First-principles data

According to PET-OMat-S+D3(BJ) (machine-learned potential), rhombohedral BiSbI$_{6}$ [R3] has an elastic stiffness c44 of 5.82 GPa and a VRH Poisson's ratio of 0.239. At the DFT (PBEsol) level, ferroelectric lithium tantalate shows an elastic stiffness c44 of 92.38 GPa, a VRH Poisson's ratio of 0.219, a v$_{L}$ (polycrystal) of 5.748 km s⁻¹, an aggregate shear-wave velocity V$_{S}$ of 3.449 km s⁻¹ and a Debye temperature from elastic constants of 518.7 K. In the lab, it shows a C44 of 94 GPa (single crystal, 298 K, constant field), a Poisson's ratio of 0.207 (trigonal, 298 K, Hill average of measured adiabatic single-crystal elastic constants), a longitudinal speed of sound of 6.19 km/s, a transverse speed of sound of 3.6 km/s and a Debye temperature of 504 K (from elastic constants, tantalum-rich crystal). According to DFT (PBEsol), half-Heusler PtHfGe has an elastic stiffness c44 of 83.22 GPa, a VRH Poisson's ratio of 0.323, a v$_{L}$ (polycrystal) of 4.402 km s⁻¹, an aggregate shear-wave velocity V$_{S}$ of 2.251 km s⁻¹ and a Debye temperature from elastic constants of 281.5 K. At the DFT (PBEsol) level, trigonal Cd$_{2}$MgPAs [P3m1] shows an elastic stiffness c44 of 22.19 GPa. At the PET-OMat-S (machine-learned potential) level, hexagonal RuMoN$_{2}$ [P6$_{3}$/mmc] shows an elastic stiffness c44 of 77.95 GPa, a VRH Poisson's ratio of 0.323, a v$_{L}$ (polycrystal) of 6.855 km s⁻¹, an aggregate shear-wave velocity V$_{S}$ of 3.505 km s⁻¹ and a Debye temperature from elastic constants of 541.8 K. According to MACE-MPA-0 (machine-learned potential), trigonal Al$_{4}$Ga$_{4}$P$_{7}$As [P3m1] has an elastic stiffness c44 of 35.49 GPa. According to PET-OMat-S (machine-learned potential), hexagonal WHfN$_{2}$ [P-6m2] has an elastic stiffness c44 of 171.6 GPa and a VRH Poisson's ratio of 0.243. At the PET-OMAD-S (machine-learned potential) level, rhombohedral Cd$_{8}$Se$_{4}$TeS$_{3}$ [R3m] shows an elastic stiffness c44 of 12.25 GPa, a maximum zone-centre phonon frequency ω$_{max}$ of the modelled cell of 262.5 cm^-1 and an alloy formation enthalpy from the R3m parent compounds Cd$_{2}$SeTe and Cd$_{2}$SeS of 7.103 meV per atom. According to PET-MAD-S 1.6 (machine-learned potential), trigonal TiHf$_{2}$C$_{3}$ [P-3m1] has an elastic stiffness c44 of 186.0 GPa, a VRH Poisson's ratio of 0.184, a v$_{L}$ (polycrystal) of 6.645 km s⁻¹, an aggregate shear-wave velocity V$_{S}$ of 4.135 km s⁻¹ and a Debye temperature from elastic constants of 596.7 K. According to PET-OMAD-S+D3(BJ) (machine-learned potential), rhombohedral AlGa$_{4}$Sb$_{5}$ [R3m] has an elastic stiffness c44 of 23.19 GPa, a VRH Poisson's ratio of 0.288, a theoretical Vickers hardness (H$_{v}$, empirical model) of 3.999 GPa, a v$_{L}$ (polycrystal) of 4.023 km s⁻¹, an aggregate shear-wave velocity V$_{S}$ of 2.195 km s⁻¹ and a Debye temperature from elastic constants of 241.1 K. According to SevenNet-0 (machine-learned potential), GdYN2 [P4/mmm] has an elastic stiffness c44 of 84.76 GPa. At the DFT (LDA) level, rhombohedral Ge$_{4}$Te$_{3}$Se [R3m] shows an elastic stiffness c44 of 43.38 GPa, a maximum zone-centre phonon frequency ω$_{max}$ of the modelled cell of 162.9 cm^-1, an alloy formation enthalpy from the R3m parent compounds GeTe and GeSe of 16.64 meV per atom, a VRH Poisson's ratio of 0.211, a v$_{L}$ (polycrystal) of 3.783 km s⁻¹ and an aggregate shear-wave velocity V$_{S}$ of 2.288 km s⁻¹. At the MACE-MPA-0 (machine-learned potential) level, Ni2GeSi [Pmm2] shows an elastic stiffness c44 of 74.98 GPa and a VRH Poisson's ratio of 0.344. At the MACE-MPA-0 (machine-learned potential) level, trigonal Ga$_{3}$PAsSb [P3m1] shows an elastic stiffness c44 of 27.57 GPa, a VRH Poisson's ratio of 0.281, a theoretical Vickers hardness (H$_{v}$, empirical model) of 4.499 GPa, a v$_{L}$ (polycrystal) of 4.469 km s⁻¹, an aggregate shear-wave velocity V$_{S}$ of 2.466 km s⁻¹ and a Debye temperature from elastic constants of 281.0 K. According to MACE-MPA-0 (machine-learned potential), In2GaAlO6 [R3] has an elastic stiffness c44 of 72.90 GPa, a maximum zone-centre phonon frequency ω$_{max}$ of the modelled cell of 628.1 cm^-1, an alloy formation enthalpy from the R3 parent compounds In$_{3}$AlO$_{6}$ and Ga$_{3}$AlO$_{6}$ of 9.036 meV per atom, a VRH Poisson's ratio of 0.291, a v$_{L}$ (polycrystal) of 6.582 km s⁻¹ and an aggregate shear-wave velocity V$_{S}$ of 3.571 km s⁻¹. At the PET-MAD-S 1.6 (machine-learned potential) level, trigonal Al$_{6}$CuPt$_{2}$ [P-3m1] shows an elastic stiffness c44 of 42.45 GPa.